r²SCAN predicts that a-In-Ga-Zn-O (In:Ga:Zn = 3:1:1) containing an H_i defect (charge +1, as a hydroxyl whose O is bonded to In at 2.23 Å, In at 2.24 Å, Zn at 2.34 Å, with the next O 1.88 Å from H) (remark: a learned potential made the glass; this method's wavenumbers just missed their lab check) has a harmonic O-H stretch wavenumber of 3550 cm-1, a O-H bond length of 0.974 Å and a Bader charge of H of 0.57 e.
r²SCAN gives a-In-Ga-Zn-O (In:Ga:Zn = 2:3:1) containing an H_i defect (charge -1, as a hydroxyl whose O is bonded to Zn at 1.88 Å, In at 2.11 Å, with the next O 1.84 Å from H) (remark: a learned potential made the glass; this method's wavenumbers just missed their lab check) a harmonic O-H stretch wavenumber of 3434 cm-1, a O-H bond length of 0.980 Å and a Bader charge of H of 0.61 e.
r²SCAN gives interstitial H in amorphous In-Ga-Zn oxide (In:Ga:Zn = 2:1:1) (charge -1, as a hydroxyl whose O is bonded to In at 2.15 Å, In at 2.25 Å, In at 2.35 Å, with the next O 2.04 Å from H) (remark: a learned potential made the glass; this method's wavenumbers just missed their lab check) a harmonic O-H stretch wavenumber of 3451 cm-1, a O-H bond length of 0.981 Å and a Bader charge of H of 0.60 e.
r²SCAN predicts that a-In-Ga-Zn-O (In:Ga:Zn = 4:1:1) containing an H_i defect (charge +1, as a hydroxyl whose O is bonded to Ga at 1.93 Å, In at 2.25 Å, with the next O 2.3 Å from H) (remark: a learned potential made the glass; this method's wavenumbers just missed their lab check) has a harmonic O-H stretch wavenumber of 3670 cm-1, a O-H bond length of 0.971 Å and a Bader charge of H of 0.59 e.
r²SCAN predicts that H at an interstitial site in amorphous InGaZnO₄ formed by cooling at 270 K/ps (charge -1, as a hydroxyl whose O is bonded to Ga at 2.03 Å, In at 2.26 Å, In at 2.27 Å, with the next O 1.6 Å from H) (remark: a learned potential made the glass; this method's wavenumbers just missed their lab check) has a harmonic O-H stretch wavenumber of 2788 cm-1, a O-H bond length of 1.012 Å and a Bader charge of H of 0.62 e.
r²SCAN gives a-In₂O₃:H_i (charge +1, as a hydroxyl whose O is bonded to In at 2.10 Å, In at 2.27 Å, In at 2.48 Å, with the next O 2.02 Å from H) (remark: a learned potential made the glass; this method's wavenumbers just missed their lab check) a harmonic O-H stretch wavenumber of 3582 cm-1, a O-H bond length of 0.973 Å and a Bader charge of H of 0.57 e.
r²SCAN gives interstitial hydrogen in amorphous indium gallium oxide (In:Ga = 2:1) (charge +1, as a hydroxyl whose O is bonded to In at 2.13 Å, In at 2.14 Å, with the next O 1.99 Å from H) (remark: a learned potential made the glass; this method's wavenumbers just missed their lab check) a harmonic O-H stretch wavenumber of 3520 cm-1, a O-H bond length of 0.977 Å and a Bader charge of H of 0.61 e.
r²SCAN gives interstitial hydrogen in amorphous indium gallium oxide (In:Ga = 1:2) (charge +1, as a hydroxyl whose O is bonded to Ga at 1.87 Å, In at 2.17 Å, with the next O 1.58 Å from H) (remark: a learned potential made the glass; this method's wavenumbers just missed their lab check) a harmonic O-H stretch wavenumber of 2762 cm-1, a O-H bond length of 1.016 Å and a Bader charge of H of 0.63 e.
r²SCAN predicts that interstitial hydrogen in amorphous gallium zinc oxide (Ga:Zn = 1:2) (charge -1, as a hydroxyl whose O is bonded to Zn at 1.94 Å, Zn at 2.05 Å, Zn at 2.25 Å, with the next O 2.35 Å from H) (remark: a learned potential made the glass; this method's wavenumbers just missed their lab check) has a harmonic O-H stretch wavenumber of 3676 cm-1, a O-H bond length of 0.969 Å and a Bader charge of H of 0.56 e.
r²SCAN predicts that interstitial hydrogen in amorphous indium zinc oxide (In:Zn = 2:1) (charge +1, as a hydroxyl whose O is bonded to Zn at 1.96 Å, In at 2.30 Å, In at 2.30 Å, with the next O 2.02 Å from H) (remark: a learned potential made the glass; this method's wavenumbers just missed their lab check) has a harmonic O-H stretch wavenumber of 3561 cm-1, a O-H bond length of 0.975 Å and a Bader charge of H of 0.60 e.
r²SCAN predicts that a-In-Ga-Zn-O (In:Ga:Zn = 5:1:3) containing an H_i defect (charge +1, as a hydroxyl whose O is bonded to In at 2.11 Å, Zn at 2.13 Å, with the next O 1.62 Å from H) (remark: a learned potential made the glass; this method's wavenumbers just missed their lab check) has a harmonic O-H stretch wavenumber of 2839 cm-1, a O-H bond length of 1.008 Å and a Bader charge of H of 0.61 e.
r²SCAN gives interstitial H in amorphous Ga-Zn oxide (Ga:Zn = 2:1) (charge -1, as a hydroxyl whose O is bonded to Ga at 1.88 Å, Zn at 2.09 Å, with the next O 2.19 Å from H) (remark: a learned potential made the glass; this method's wavenumbers just missed their lab check) a harmonic O-H stretch wavenumber of 3718 cm-1, a O-H bond length of 0.966 Å and a Bader charge of H of 0.58 e.